Computed values

MoCr(010) slab (Cmmm, no. 65), 10.7 Å film by GGA-PBEsol => surface energy γ 3.06 J/m²
Sc2Pd2Sn(0001) slab (R-3m, no. 166), 14.7 Å film by rMS-RPBEl => mean density of states in a window of roughly ±0.2 eV centred on E_F 0.584 states/eV per atom
Fe6Ga(0001) slab (R-3m, no. 166), 17.1 Å film by r2SCAN+rVV10 (remark: doubtful) => DOS spin polarization near E_F -21.05 %
SrSiO3 (Pm-3m, no. 221), Re_Si, 1 in 8 by r²SCAN => theoretical width of the largest electronic gap close to E_F 1.956 eV, theoretical E_gap (HOMO-LUMO) 1.956 eV
Ti2FeAl3(10-10) slab (P63/mmc, no. 194), 13.1 Å film by EAM (force field) => surface energy γ 1.12 J/m²
NaYO2 (C2/c, no. 15), V_Na⁰ (site 2 of 2), 32-atom cell, from the pure elements by SOGGA (remark: doubtful: it includes the strain energy of another functional's geometry) => formation energy E_f 3.88 eV
ScBi3O6(010) slab (P21/c, no. 14), 9.2 Å film by r2SCAN+rVV10 => theoretical band gap 2.55 eV
Co2Se3, (0001) thin film, about 10 Å thick, with Cr for the outermost Co by HSE06 => DOS spin polarization near E_F 46.45 %
YCu4As2 (P42/mnm, no. 136) by N12 => mean density of states in a window of roughly ±0.4 eV centred on E_F 0.265 states/eV per atom
NbCo2Al3 (P4/mmm, no. 123), Nb_Al⁰ (8-fold site), 24-atom cell by HISS => mean density of states in a window of roughly ±0.4 eV centred on E_F 0.356 states/eV per atom
chalcopyrite CuGaTe2, As_Ga, 1 in 8 by optB88-vdW (remark: doubtful: it includes the strain energy of another functional's geometry) => ΔE_sub 1.59 eV
2H-BaNiO3, Mo_Ni, 12.5% Mo by GGA-PBEsol => net spin magnetisation per cell 2 μ_B, maximum site-projected spin moment 0.618 μ_B
Sr2Pd4As3 (I-4m2, no. 119), Au_Pd (3-fold site), 1 in 20 by HSE03 => mean density of states in a window of roughly ±0.4 eV centred on E_F 0.298 states/eV per atom
LaAuGa5 (P4/mmm, no. 123), V_Au⁰, 28-atom cell, from the pure elements by r²SCAN => formation energy E_f 1.41 eV
ordered Mg0.5Cd0.5Te (C2/m, no. 12), Cd_Te⁰ (next to 2 Cd and 4 Mg), 48-atom cell by r2SCAN+SOC => mean density of states in a window of roughly ±0.4 eV centred on E_F 0.104 states/eV per atom
Mn4GeS8, (001) thin film, about 14 Å thick (on the ordered crystal's own axes), with Te for the outermost S by GGA-PBEsol (remark: doubtful) => mean NN distance 2.263 angstrom, out-of-plane distance between the outermost atoms 13.21 angstrom, separation between a replacement atom and the closest atom in the rest of the thin film 2.453 angstrom
Pb2CdSe3(10-10) slab (P-3m1, no. 164), 10.9 Å film by HSE06 => theoretical lowest direct bandgap 1.553 eV
MgYPt2 (P4/mmm), (110) surface, 4.9 Å film by r²SCAN => surface energy γ 1.10 J/m²
Mo6CoRh (Pm-3, no. 200) by PBEsol+DMFT => maximum dynamically screened moment of a d shell in the paramagnetic state 0.634 μ_B, largest equal-time local magnetic moment of any d shell 1.774 μ_B, effective mass enhancement 1.349
Y3IrNi2Al3(10-10) slab (P-62m, no. 189), 12.1 Å film by HSE06 => mean density of states in a window of roughly ±0.2 eV centred on E_F 0.615 states/eV per atom
Pt2B, (010) thin film, about 8 Å thick, with Au for the outermost Pt by LDA => theoretical band gap 0.00 eV
La2RuFeSi4 (Amm2, no. 38) by GGA-PBEsol => mean density of states in a window of roughly ±0.2 eV centred on E_F 0.565 states/eV per atom, shear modulus (VRH average) 75.21 GPa, Young's modulus (Voigt–Reuss–Hill average) 186.8 GPa, Hill-averaged Poisson ratio 0.242, polycrystalline P-wave velocity 5.938 km s⁻¹, polycrystalline transverse sound velocity 3.464 km s⁻¹
Mg2RhGa (P63/mmc, no. 194), Si_Ga, 1 in 8 by r²SCAN => ΔE_sub -0.33 eV
Bi3SeS3(010) slab (P21/m, no. 11), 5.7 Å film by rev-vdW-DF2 => theoretical band gap 0.00 eV
HfFeGe(001) slab (P4/nmm, no. 129), 18.7 Å film by r2SCAN+rVV10 => mean density of states in a window of roughly ±0.2 eV centred on E_F 0.430 states/eV per atom
ZnNi2Se4 (I41/amd), neutral Zn interstitial, 28-atom cell, from the pure elements by LDA (remark: doubtful: it includes the strain energy of another functional's geometry) => formation energy E_f -0.37 eV
Y2TeS (R3m), Se substituting for Te, 1 in 13 by r²SCAN => ΔE_sub -0.71 eV
Y3Sc2Sb3 (P63/mcm, no. 193), La_Y, 5.56% La by OFR2 => mean density of states in a window of roughly ±0.4 eV centred on E_F 0.820 states/eV per atom
BaIn2Te4(101) slab (P4/nbm, no. 125), 10.9 Å film by r²SCAN => surface energy γ 0.42 J/m²
Hf2TiRh2NiAl3 (Amm2, no. 38) by rev-vdW-DF2 => mean density of states in a window of roughly ±0.4 eV centred on E_F 0.535 states/eV per atom
Ti2Ru3Ga (P-3m1, no. 164), Ti_Ru⁰ (next to 1 Ga, 6 Ru and 7 Ti), 36-atom cell by r²SCAN (remark: doubtful: the result may have an error that comes from the set-up or the analysis) => mean outward relaxation of the nearest neighbours around the defect 0.020 angstrom
HoOF (R-3m), (10-11) surface, 6.4 Å film by GGA-PBEsol => maximum site-projected spin moment 3.855 μ_B